Computed values

| Formula | Symmetry | System | Method | Remark | Result |
|---|---|---|---|---|---|
| PbI2 | - | 2D form | PBE0@PBE | - | theoretical band gap 3.9 eV |
| TiMnO4 | Pmn21 | - | CHGNet 0.3.0 (machine-learned potential) | not the ground state | wavenumber of the lowest-lying optical phonon at the Brillouin zone centre (negative if imaginary) -85.23 1/cm |
| Pd2Ni2GeSi3 | Pm | - | GGA-PBEsol | - | lattice constant a 5.404 Å; cell parameter along the b axis 3.427 Å; c-axis lattice parameter 5.885 Å; theoretical density 7.421 g/cm^3; average nearest-neighbour interatomic distance 2.351 Å; cell angle beta (conventional cell) 90.02 deg |
| TaNb2S6 | - | sheet | GGA-PBEsol | - | electronic density of states near the Fermi level (within about 0.2 eV) 0.503 states/eV per atom |